Simulation summary

Q: What does HSE06 + Boltzmann transport with a constant mean free path give for L12 LaTl3 (space group Pm-3m) (r2SCAN structure) (remark: not checked against measurements)?
A: The transverse orbital magnetoresistance ratio averaged over three axes for field times mean free path of 100 T nm is 3.8 %, the transverse orbital magnetoresistance ratio averaged over three axes for field times mean free path of 1000 T nm is 60 %, the longitudinal orbital MR (three-axis average, field × mean free path = 100 T nm) is 2.2 % and the longitudinal orbital MR (three-axis average, field × mean free path = 1000 T nm) is 32 %.